Calculated properties

- InP (indium monophosphide) (F-43m), ordered alloy with aluminum at a site fraction x = 1/8 on the indium sublattice, neutral In<sub>7</sub>AlP<sub>8</sub> supercell, space group F-43m, (111)[11-2] shear, all other stress components relaxed: RPBE (remark: not checked against measurements; earlier instabilities weren't tested) theoretical strength in shear τ<sub>th</sub> (first local maximum of the Cauchy stress) 4.56 GPa, engineering shear strain at peak shear stress 38.5 %, Δτ<sub>ideal</sub>/τ<sub>ideal</sub>(pure host) 3.4 %
- Cu6Sn5 (C2/c), η′-phase structure, axes b < c < a, β = 98°, in shear on (110) along [1-10], other stresses relaxed: RPBE (remark: the same calculation in r2SCAN missed its lab check; earlier instabilities weren't tested) theoretical strength in shear τ<sub>th</sub> (first local maximum of the Cauchy stress) 4.13 GPa
- Cu3Sn (Pmmn), D0a structure, axes b < c < a, in shear on (010) along [100], other stresses relaxed: DFT (PBEsol) (remark: the same calculation in r2SCAN missed its lab check) theoretical strength in shear τ<sub>th</sub> (first local maximum of the Cauchy stress) 5.74 GPa
- SiO<sub>2</sub> (silicon(IV) oxide) (P4<sub>1</sub>2<sub>1</sub>2), α-cristobalite type, shear plane (010), shear direction [100], other stresses relaxed to zero: DFT (PBEsol) (remark: the same calculation in r2SCAN missed its lab check; in r2SCAN an instability sets in before the peak) theoretical strength in shear τ<sub>th</sub> (first local maximum of the Cauchy stress) 15.5 GPa
- Sb2Te3 (R-3m), tetradymite structure, in shear on (0001) along [2-1-10], other stresses relaxed: r2SCAN+rVV10 (remark: this method missed its lab check) theoretical strength in shear τ<sub>th</sub> (first local maximum of the Cauchy stress) 0.57 GPa, ideal-strength-to-shear-modulus ratio 0.035
- BP (boron monophosphide) (F-43m), sheared along [1-10] on (111), cell otherwise free to relax: RPBE (remark: the same calculation in r2SCAN missed its lab check) theoretical strength in shear τ<sub>th</sub> (first local maximum of the Cauchy stress) 27.3 GPa
- ZrO<sub>2</sub> (zirconium(IV) oxide) (P2<sub>1</sub>/c), shear along [00-1] on (110) with the remaining stresses relaxed, baddeleyite cell with a < b < c and β = 99°: HSE06 on r2SCAN geometries (remark: the same calculation in r2SCAN missed its lab check) theoretical shear strength estimated at the r2SCAN peak-stress strain 6.79 GPa
- BAs (boron monoarsenide) (F-43m), sheared along [001] on (110), cell otherwise free to relax: RPBE (remark: the same calculation in r2SCAN missed its lab check) theoretical strength in shear τ<sub>th</sub> (first local maximum of the Cauchy stress) 26.3 GPa
- TiO<sub>2</sub> (titanium(IV) oxide) (P4<sub>2</sub>/mnm), rutile-type lattice, shear plane (010), shear direction [001], with relaxation of all other stresses: HSE06 on r2SCAN geometries (remark: the same calculation in r2SCAN missed its lab check; in r2SCAN an instability sets in before the peak) theoretical shear strength estimated at the r2SCAN peak-stress strain 30.1 GPa
- GaAs (gallium monoarsenide) (F-43m), ordered alloy with silicon at a site fraction x = 1/8 on the gallium sublattice, neutral Ga<sub>7</sub>SiAs<sub>8</sub> supercell, space group F-43m, (111)[11-2] shear, all other stress components relaxed: HSE06 on r2SCAN geometries (remark: not checked against measurements; a rough estimate, from a coarse k-mesh; another distortion may set in much earlier; earlier instabilities weren't tested) theoretical shear strength estimated at the r2SCAN peak-stress strain 5.65 GPa
- TaAl<sub>3</sub> (tantalum trialuminide) (I4/mmm), D0₂₂, shear on (001) in the [010] direction under P = 8 GPa, remaining stresses relaxed, stress and strain relative to the hydrostatic reference: DFT (r2SCAN) (remark: not checked against measurements; in r2SCAN an instability sets in before the peak) theoretical strength in shear τ<sub>th</sub> (first local maximum of the Cauchy stress) 23.8 GPa, engineering shear strain at peak shear stress 28 %
- TiN (Fm-3m), in shear on (111) along [11-2], other stresses relaxed: DFT (r2SCAN) (remark: this method missed its lab check; in r2SCAN an instability sets in before the peak) theoretical strength in shear τ<sub>th</sub> (first local maximum of the Cauchy stress) 50.4 GPa, ideal-strength-to-shear-modulus ratio 0.226